DFT results

At the PBEsol+DMFT level, WPt2Ni2 in C2/m shows a max. long-lived d moment (PM state) of 0.099 Bohr magnetons and a max. d-shell μ_inst of 1.035 Bohr magnetons.
At the PBEsol+DMFT level, the Mo_Cd defect in Cu2CdSnTe4 in I-42m (1 of 4 replaced) shows a max. long-lived d moment (PM state) of 1.278 Bohr magnetons and a max. d-shell μ_inst of 2.095 Bohr magnetons.
According to PBEsol+DMFT, TaVGa in Imma has a max. long-lived d moment (PM state) of 0.228 Bohr magnetons, a max. d-shell μ_inst of 1.866 Bohr magnetons and a quasiparticle mass enhancement 1/Z of 1.167.
According to PBEsol+DMFT, the Sc4TiN4(100) surface in I4/m (film thickness 3.5 Å) has a max. long-lived d moment (PM state) of 1.984 Bohr magnetons and a max. d-shell μ_inst of 2.262 Bohr magnetons.
At the PBEsol+DMFT level, Sr2Fe2OSe2F2 in I4/mmm shows a max. long-lived d moment (PM state) of 3.785 Bohr magnetons and a max. d-shell μ_inst of 3.816 Bohr magnetons.
At the PBEsol+DMFT level, CaPdSn2 in Cmcm shows a max. long-lived d moment (PM state) of 0.000 Bohr magnetons, a max. d-shell μ_inst of 0.658 Bohr magnetons and a quasiparticle mass enhancement 1/Z of 1.004.
At the PBEsol+DMFT level, the Cu_Au defect in Mn2AuS4 in Fd-3m (1 of 4 replaced) shows a max. long-lived d moment (PM state) of 2.636 Bohr magnetons and a max. d-shell μ_inst of 2.980 Bohr magnetons.
According to PBEsol+DMFT, HfFe5B2 in Immm has a max. long-lived d moment (PM state) of 1.475 Bohr magnetons and a max. d-shell μ_inst of 2.172 Bohr magnetons.